{"formula": "Mo₂SSe₃", "sg": "Pmn2₁", "case": "-1.6% equibiaxial strain in (001)", "xc": "r²SCAN+D3(BJ)", "mean atomic volume [Å³ per atom]": 19.3}
{"formula": "W₄TaN₅", "sg": "R3̄m", "case": "under 8 GPa", "xc": "PET-OMat-S (machine-learned potential)", "mean atomic volume [Å³ per atom]": 10.2}
{"formula": "Bi₂Lu₂AsCl", "sg": "P3m1", "case": "under 1 GPa", "xc": "r²SCAN+D3(BJ)", "mean atomic volume [Å³ per atom]": 27.3}
{"formula": "ZnSiN₂", "sg": "R3m", "case": "-0.75% strain applied along the [112̄0] axis", "xc": "PBEsol", "mean atomic volume [Å³ per atom]": 10.4}